With r2SCAN+rVV10, harmonic, we obtain for Pd3S4Cl2 (C2/m) a lowest Γ-point optical phonon frequency (r2SCAN, negative if imaginary) of 41 cm^-1, a max. phonon frequency at q = 0 (r2SCAN, without NAC) of 442 cm^-1, a minimum r2SCAN phonon frequency at cell-doubling zone-boundary points (negative if imaginary) of 13 cm^-1, a phonon ω_min (r2SCAN, negative if imaginary, else 0) of 0 cm^-1, an upper limit of the r2SCAN phonon spectrum of 446 cm^-1 and a r2SCAN phonon frequency averaged over all modes of 220 cm^-1.